trigonal AgSb<sub>2</sub>AlSe<sub>5</sub> (No. 156), isolated sheet, 1L nanosheet; r2SCAN+rVV10 (remark: doubtful: it includes the strain energy of another functional's geometry); ΔH<sub>f</sub>: -0.34 eV atom⁻¹